Computed values

At the r2SCAN+DMFT at 600 K with no U on the anions level, CrTiO3 (C2) (double counting: following, bands: r2scan, kelvin: 600, wavelength: 633) (remark: as a metal, which may be false) shows a gap of the paramagnet in DMFT's optics of 0.0 eV, a reflectance at 633 nm by DMFT of 18 %, an absorption coefficient at 633 nm by DMFT of 16.9 per μm, a weight of the conductivity under 0.5 eV by DMFT, as a share of the bands' of 52 %, a solar absorptance of a metal's flat surface by DMFT of 77 % and a daylight transmittance of a metal's 10 nm film by DMFT of 72 %.
At the PBEsol+DMFT at 600 K with no U on the anions level, PbMnO3 (P63/mmc) (double counting: following, bands: pbesol, kelvin: 600, wavelength: 633) shows a gap of the paramagnet in DMFT's optics of 1.1 eV, a reflectance at 633 nm by DMFT of 32 %, an absorption coefficient at 633 nm by DMFT of 10.5 per μm, a photon energy at which an insulator's absorption reaches 5 per μm by DMFT of 1.7 eV and a solar absorptance of an insulator's 200 nm film by DMFT of 55 %.
At the PBEsol+DMFT at 600 K with no U on the anions level, Mn2PtO6 (P-31m) (double counting: following, bands: pbesol, kelvin: 600, wavelength: 633) shows a gap of the paramagnet in DMFT's optics of 0.7 eV, a reflectance at 633 nm by DMFT of 32 %, an absorption coefficient at 633 nm by DMFT of 22.0 per μm, a photon energy at which an insulator's absorption reaches 5 per μm by DMFT of 0.9 eV and a solar absorptance of an insulator's 200 nm film by DMFT of 88 %.
According to PBEsol+DMFT at 600 K with no U on the anions, MnPtO4 (P2/c) (double counting: following, bands: pbesol, kelvin: 600, wavelength: 633) has a gap of the paramagnet in DMFT's optics of 0.7 eV, a reflectance at 633 nm by DMFT of 35 %, an absorption coefficient at 633 nm by DMFT of 22.4 per μm, a photon energy at which an insulator's absorption reaches 5 per μm by DMFT of 1.1 eV and a solar absorptance of an insulator's 200 nm film by DMFT of 81 %.
According to r2SCAN+DMFT at 600 K with no U on the anions, CaLaTiMoO6 (P21) (double counting: following, bands: r2scan, kelvin: 600, wavelength: 633) has a gap of the paramagnet in DMFT's optics of 1.3 eV, a reflectance at 633 nm by DMFT of 17 %, an absorption coefficient at 633 nm by DMFT of 8.3 per μm, a photon energy at which an insulator's absorption reaches 5 per μm by DMFT of 1.7 eV and a solar absorptance of a 200 nm film by DMFT of 43 %.